Computed values

At the r²SCAN+rVV10 level, rutile TiO2 with 1 Si for Ti in 8 formula units ((110) film at -2% biaxial strain, space group C2/m, the ideal rutile cell's axes a ≤ b) (remark: this method missed its lab check; for one orientation of the dopants; r2SCAN+rVV10 missed a lab check of how strain shifts anatase's soft mode; undoped rutile TiO2 comes out much too soft) shows a soft-mode frequency (E ∥ a) of 81 1/cm, a frequency of the soft mode polarized along b of 81 1/cm, a soft phonon frequency for polarization along c of 252 1/cm, a soft-mode fraction of the ionic dielectric constant along a of 0.31, a b-axis soft-mode contribution normalized to the b-axis ionic dielectric constant of 0.31 and a Δε_soft/ε_ion along c of 0.22.

According to r²SCAN+rVV10, Nb-substituted SrTiO3 perovskite (2 Nb replacing Ti, 1 Sr vacancy, 4-f.u. cell) (most stable configuration found, fully relaxed, C2 symmetry, pseudocubic a ≤ b ≤ c) (remark: this method missed its lab check; the cell is polar, so this may be a frozen ferroelectric's response; omits the quantum motion that keeps real SrTiO3 non-polar) has a soft-mode frequency (E ∥ a) of 32 1/cm, a frequency of the soft mode polarized along b of 132 1/cm, a soft phonon frequency for polarization along c of 62 1/cm, a soft-mode fraction of the ionic dielectric constant along a of 0.28, a b-axis soft-mode contribution normalized to the b-axis ionic dielectric constant of 0.21 and a Δε_soft/ε_ion along c of 0.13.

At the r²SCAN+rVV10 level, rutile TiO2 ((101) film at -3% biaxial strain, space group P21/c, the ideal rutile cell's axes) (remark: this method missed its lab check; r2SCAN+rVV10 missed a lab check of how strain shifts anatase's soft mode; undoped rutile TiO2 comes out much too soft) shows a soft-mode frequency (E ∥ a) of 118 1/cm, a frequency of the soft mode polarized along b of 92 1/cm, a soft phonon frequency for polarization along c of 118 1/cm, a soft-mode fraction of the ionic dielectric constant along a of 0.80, a b-axis soft-mode contribution normalized to the b-axis ionic dielectric constant of 0.21 and a Δε_soft/ε_ion along c of 0.57.

At the LDA level, Ruddlesden-Popper Ca3Hf2O7 ((001) film at -2% biaxial strain, space group Cmc21, the ideal Ruddlesden-Popper cell's axes a ≤ b) (remark: the same calculation in r2SCAN+rVV10 missed its lab check; r2SCAN+rVV10 missed a lab check of how strain shifts anatase's soft mode) shows a soft-mode frequency (E ∥ a) of 88 1/cm, a frequency of the soft mode polarized along b of 88 1/cm, a soft phonon frequency for polarization along c of 75 1/cm, a soft-mode fraction of the ionic dielectric constant along a of 0.17, a b-axis soft-mode contribution normalized to the b-axis ionic dielectric constant of 0.17 and a Δε_soft/ε_ion along c of 0.29.

At the LDA level, CaHfO3 with the perovskite structure (film orientation: (111), biaxial strain: -2%, SG: P21/c, axes: pseudocubic, a ≤ b ≤ c) (remark: the same calculation in r2SCAN+rVV10 missed its lab check; r2SCAN+rVV10 missed a lab check of how strain shifts anatase's soft mode) shows a soft-mode frequency (E ∥ a) of 89 1/cm, a frequency of the soft mode polarized along b of 197 1/cm, a soft phonon frequency for polarization along c of 197 1/cm, a soft-mode fraction of the ionic dielectric constant along a of 0.23, a b-axis soft-mode contribution normalized to the b-axis ionic dielectric constant of 0.14 and a Δε_soft/ε_ion along c of 0.14.

According to GGA-PBEsol, a rutile TiO2/SnO2 (001) superlattice (3/3 cation-layer stacking, stress-free Amm2 structure, axes of the ideal rutile cell, a ≤ b) (remark: the same calculation in r2SCAN+rVV10 missed its lab check; the cell is polar, so this may be a frozen ferroelectric's response; undoped rutile TiO2 comes out much too soft) has a soft-mode frequency (E ∥ a) of 60 1/cm, a frequency of the soft mode polarized along b of 60 1/cm, a soft phonon frequency for polarization along c of 138 1/cm, a soft-mode fraction of the ionic dielectric constant along a of 0.58, a b-axis soft-mode contribution normalized to the b-axis ionic dielectric constant of 0.58 and a Δε_soft/ε_ion along c of 0.10.

According to LDA, anatase TiO2 with 2 In for Ti and 1 O vacancy in 16 formula units (lowest arrangement found, stress-free, space group Pm, the ideal anatase cell's axes a ≤ b) (remark: the same calculation in r2SCAN+rVV10 missed its lab check) has a soft-mode frequency (E ∥ a) of 132 1/cm, a frequency of the soft mode polarized along b of 258 1/cm, a soft phonon frequency for polarization along c of 320 1/cm, a soft-mode fraction of the ionic dielectric constant along a of 0.29, a b-axis soft-mode contribution normalized to the b-axis ionic dielectric constant of 0.27 and a Δε_soft/ε_ion along c of 0.33.

According to r²SCAN+rVV10, perovskite (SrTiO3)_4 containing 1 substitutional Hf at Ti positions (coherently strained (001) film, biaxial ε_∥ = -3%, P4 symmetry, referred to pseudocubic axes with b ≥ a) (remark: this method missed its lab check; for one orientation of the dopants; the cell is polar, so this may be a frozen ferroelectric's response; r2SCAN+rVV10 missed a lab check of how strain shifts anatase's soft mode; omits the quantum motion that keeps real SrTiO3 non-polar) has a soft-mode frequency (E ∥ a) of 140 1/cm, a frequency of the soft mode polarized along b of 140 1/cm, a soft phonon frequency for polarization along c of 140 1/cm, a soft-mode fraction of the ionic dielectric constant along a of 0.16, a b-axis soft-mode contribution normalized to the b-axis ionic dielectric constant of 0.16 and a Δε_soft/ε_ion along c of 0.18.

According to GGA-PBEsol, NaNbO3 with the perovskite structure (stress-free R3c crystal, a ≤ b ≤ c along the pseudocubic cell edges) (remark: the same calculation in r2SCAN+rVV10 missed its lab check; functionals give different space groups; the cell is polar, so this may be a frozen ferroelectric's response) has a soft-mode frequency (E ∥ a) of 82 1/cm, a frequency of the soft mode polarized along b of 82 1/cm, a soft phonon frequency for polarization along c of 82 1/cm, a soft-mode fraction of the ionic dielectric constant along a of 0.32, a b-axis soft-mode contribution normalized to the b-axis ionic dielectric constant of 0.24 and a Δε_soft/ε_ion along c of 0.24.

According to LDA, Hf-doped rutile TiO2 (3 Hf replacing Ti in 8 formula units) (single Imm2 quasirandom structure, fully optimized at zero pressure, rutile prototype axes, a ≤ b) (remark: the same calculation in r2SCAN+rVV10 missed its lab check; the cell is polar, so this may be a frozen ferroelectric's response; undoped rutile TiO2 comes out much too soft) has a soft-mode frequency (E ∥ a) of 171 1/cm, a frequency of the soft mode polarized along b of 171 1/cm, a soft phonon frequency for polarization along c of 97 1/cm, a soft-mode fraction of the ionic dielectric constant along a of 0.47, a b-axis soft-mode contribution normalized to the b-axis ionic dielectric constant of 0.47 and a Δε_soft/ε_ion along c of 0.14.

According to LDA, a rutile TiO2/GeO2 (100) superlattice (2 and 1 cation planes in turn, stress-free, space group Pnnm, the ideal rutile cell's axes) (remark: the same calculation in r2SCAN+rVV10 missed its lab check; undoped rutile TiO2 comes out much too soft) has a soft-mode frequency (E ∥ a) of 247 1/cm, a frequency of the soft mode polarized along b of 253 1/cm, a soft phonon frequency for polarization along c of 126 1/cm, a soft-mode fraction of the ionic dielectric constant along a of 0.74, a b-axis soft-mode contribution normalized to the b-axis ionic dielectric constant of 0.73 and a Δε_soft/ε_ion along c of 0.66.

At the r²SCAN+rVV10 level, a rutile TiO2/HfO2 (001) superlattice (repeated bilayers of 3 and 3 cation planes, free of stress, Pm symmetry, axes follow the ideal rutile cell, labeled so that a ≤ b) (remark: this method missed its lab check; functionals give different space groups; the cell is polar, so this may be a frozen ferroelectric's response; undoped rutile TiO2 comes out much too soft) shows a soft-mode frequency (E ∥ a) of 64 1/cm, a frequency of the soft mode polarized along b of 64 1/cm, a soft phonon frequency for polarization along c of 94 1/cm, a soft-mode fraction of the ionic dielectric constant along a of 0.56, a b-axis soft-mode contribution normalized to the b-axis ionic dielectric constant of 0.25 and a Δε_soft/ε_ion along c of 0.20.